DFT results

Crystal, Space group, Theory, Lattice constant a [Å], Lattice constant c [Å]
PtNi5Ga2, "I4/mmm, no. 139", r2SCAN, 5.106, 7.282